the (100) ordered HgSe0.8Te0.2 surface (I-4m2, No. 119) (4.4 Å thick film) was studied in r2SCAN, where its conduction band minimum below the vacuum level equals 4.16 eV.

The (001) surface of AgCuSn (I4/mmm) (12.6 Å film) was studied in PBEsol, where its mean density of states in a window of roughly ±0.2 eV centred on E_F equals 0.349 states/eV per atom.